DFT results

rev-vdW-DF2 gives the (11-20) surface of Pb3S2Se (P-3m1) (8.4 Å film) an electron affinity of 3.43 eV.

HSE06@PBE predicts that the (110) surface of GeSe2 (I-42d) (8.6 Å film) has an electron affinity of 4.36 eV.

DFT-PBE predicts that the (1 1 0) facet of cubic lanthanum trihydride (9.8 Å thick) has an electron affinity of 1.72 eV.

Measurements on CsI (Pm-3m) find an electron affinity of 0.1 eV. DFT-r2SCAN gives the (0 0 1) facet of rock-salt cesium iodide (3.8 Å thick) an electron affinity of 0.95 eV.

DFT (LDA) predicts that the (001) surface of LaNbO4 (I41/a) (8.8 Å film) has an electron affinity of 3.43 eV.

DFT-r2SCAN gives the (11$\bar{2}$0) facet of Hg1 Se1 Te1 Zn1 (R3m) (6.5 Å thick) an electron affinity of 4.24 eV.

HSE06@PBE predicts that the (100) surface of monoclinic AlGaO3 (C2/m) (5.2 Å film) has an electron affinity of 4.09 eV.

HSE06@PBE gives the (1 0 1) facet of zinc thiogallate (I$\bar{4}$2m) (4.7 Å thick) an electron affinity of 3.76 eV.